First-principles data

Compound, Symmetry, System, Method, Remark, Result
D022 tantalum trialuminide, -, "Be_Al (site 1 of 2), 16.7% Be", LDA, -, DOS near EF (about ±0.4 eV) 0.283 states/eV per atom
Mg4La2IrCu, Amm2, "neutral O interstitial, 24-atom cell", r²SCAN+D3(BJ), -, DOS near EF (about ±0.4 eV) 0.524 states/eV per atom
Rh5GaS8, I-4m2, "neutral Rh vacancy (6-fold site), 28-atom cell", PBEsol, -, DOS near EF (about ±0.4 eV) 0.460 states/eV per atom
niobium tungsten molybdenum selenide (NbWMo₂Se₈), No. 8, "W_Mo⁰ (site 2 of 2), 24-atom cell", SOGGA, -, DOS near EF (about ±0.4 eV) 0.338 states/eV per atom
Hf-Pd compound Hf₅Pd₃, No. 123, "Pt_Pd (site 1 of 2), 1 in 12", HLE17, -, DOS near EF (about ±0.4 eV) 0.861 states/eV per atom
Fe-Co-Al compound FeCo₄Al₅, No. 123, -, PBEsol, -, DOS near EF (about ±0.4 eV) 0.567 states/eV per atom; spin polarization near the Fermi level -15.59 %; maximum site-projected spin moment 0.389 Bohr magnetons
zirconium titanium nitride (Zr₄Ti₃N₇), No. 2, -, r2SCAN, -, DOS near EF (about ±0.4 eV) 0.375 states/eV per atom
La2BiO2, I4/mmm, "B substituting for O, 25% B", AM05, -, DOS near EF (about ±0.4 eV) 0.323 states/eV per atom
S4 Sc5 Si1, No. 87, -, MS1, -, DOS near EF (about ±0.4 eV) 0.401 states/eV per atom
C4 Si3 Ta1, No. 38, -, GFN1-xTB (tight binding), -, DOS near EF (about ±0.4 eV) 0.389 states/eV per atom
Ir4Cu3O12, Im-3, -, HSE06, -, DOS near EF (about ±0.4 eV) 0.387 states/eV per atom
Pd-Cu compound Pd₃Cu₄, No. 148, -, MS-B86bl, "doubtful: the average over energy may be far from the value at the Fermi level itself, and can even change the other way", DOS near EF (about ±0.4 eV) 0.658 states/eV per atom